1. gas-phase negative-ion formation process RhCl + e⁻ → Cl + Rh⁻: ωB97M-V//ωB97X-D3(BJ) (remark: not checked against measurements; unsure, as CCSD(T) disagrees; an atom's spin-orbit lowering may be too small) 0 K thermochemical threshold energy 2.73 eV
2. gas-phase reaction Ru(Me-amd)2(CO)2 → Ru(Me-amd)2(CO) + CO, Me-amd: N,N'-dimethylacetamidinato: PBE0-D3(BJ) r(Ru-C), leaving ligand, reactant geometry 1.858 angstrom, overall Wiberg-Mayer bond order between the leaving ligand and the rest of the complex 1.08, k<sub>rel</sub> (relaxed force constant) of the bond undergoing dissociation 326 N/m, q<sub>Bader</sub>(leaving ligand) in the reactant -0.18 e, electronic bond dissociation energy without fragment relaxation 249 kJ mol⁻¹
3. anatase TiO2 with 2 Ca for Ti and 2 O vacancies in 8 formula units, lowest arrangement found, stress-free, space group P-1, the ideal anatase cell's axes a ≤ b: r2SCAN+rVV10 (remark: this method missed its lab check; the anatase cell is probably only metastable; the anatase cell is partly reconstructed) a-axis soft-mode frequency 430 cm^-1, soft-mode wavenumber along b 206 cm^-1, wavenumber of the soft transverse optical phonon polarised along c 280 cm^-1, fraction of the a-axis ionic permittivity due to the soft mode 0.22, Δε<sub>soft</sub>/ε<sub>ion</sub> along b 0.14, Δε<sub>soft</sub>/ε<sub>ion</sub> along c 0.10
4. As2 Se3 in No. 12, nitrogen incorporated on the selenium sublattice (NSe), Wyckoff letter i, multiplicity 4, bonded to 3 As, mean bond length 2.59 Å: hybrid DFT (HSE06) (remark: this charge state isn't settled) nearest-neighbour distance d<sub>NN</sub> of N (neighbour: Se), charge +2 1.77 angstrom, off-centre displacement of the N atom at charge +2 3.22 angstrom, nearest-neighbour distance d<sub>NN</sub> of N (neighbour: As), charge -1 1.91 angstrom, off-centre displacement of the N atom at charge -1 0.82 angstrom
5. SiH<sub>2</sub>I<sub>2</sub>(ads) → SiHI<sub>2</sub>(ads) + H(ads) on the Mo(111) surface: rev-vdW-DF2 (remark: this method missed its lab check; the path may rise further; it probably has a faster way to split; only an estimate, as no saddle converged) forward activation barrier from the adsorbed reactant 0.51 eV, E<sub>TS</sub> relative to the gas-phase reactant -0.76 eV
6. Si(100)(2×1) with two H atoms per dimer (one on each Si), etch step (*Si)2(*SiH)SiF + HF(g) + H2O(g) → (*Si)2SiF2 + *SiH2 + H2O(g) (HF breaking the Si-Si dimer bond, with H2O as the proton's relay; biaxially strained by -2%), periodic slab with a lateral area of 1.14 nm²: r2SCAN+rVV10 Si-F distance at the transition state (a bond that the reaction forms) 1.67 Å, O-H distance at the transition state (a bond that the reaction forms) 1.01 Å, Si-H distance at the transition state (a bond that the reaction forms) 2.08 Å, scissile F–H bond length in the transition structure 1.53 angstrom, scissile O–H bond length in the transition structure 1.05 angstrom, TS bond distance of the Si–Si bond cleaved in the reaction 3.25 angstrom
7. H interstitial in low-density amorphous InGaZnO<sub>4</sub> (5.24 g/cm³), mean value over samples: DFT (r2SCAN) (remark: a learned potential made the glass; the activation energy is too high, to judge by measurements) long-range migration barrier from the lowest-energy site, charge state +1 1.30 eV
8. CNCO on the (10-15) surface of ruthenium: rev-vdW-DF2 Bader net charge Q<sub>ads</sub> -0.99 e, ΔΦ upon adsorption (1 adsorbate per 1.35 nm²) 0.44 eV, upper end of the adsorbate's harmonic vibrational spectrum 1761 cm^-1